Calculated properties

* pristine Cu(111) compared to a-Al2O3 with a surface OH density of 7.2 per nm², initial uptake of methoxo(methyl)bis(methylcyclopentadienyl)hafnium with no inhibitor, precursor partial pressure 10 Pa: transition-state theory on optB88-vdW//r²SCAN+rVV10 (no better than guessing on published processes) (remark: r2SCAN+rVV10 missed its lab check on sticking probabilities; first steps on ideal surfaces, not a film's selectivity; one patch of a glass that a learned potential made; the limits are for a further step that takes 1 s or no time; the slab has a lower form; this approach missed its lab check on selectivity; uptake on Cu(111) may be too high) lower limit of log_10[R_uptake(Cu(111))/R_uptake(Al2O3)] at 150 °C -10.2, lower limit of log_10[R_uptake(Cu(111))/R_uptake(Al2O3)] at 250 °C -8.6, lower limit of log_10[R_uptake(Cu(111))/R_uptake(Al2O3)] at 350 °C -7.0, upper estimate of log10 of the uptake rate on Cu(111) relative to Al2O3 at 150 °C -2.0, upper estimate of log10 of the uptake rate on Cu(111) relative to Al2O3 at 250 °C -1.9, upper estimate of log10 of the uptake rate on Cu(111) relative to Al2O3 at 350 °C -1.4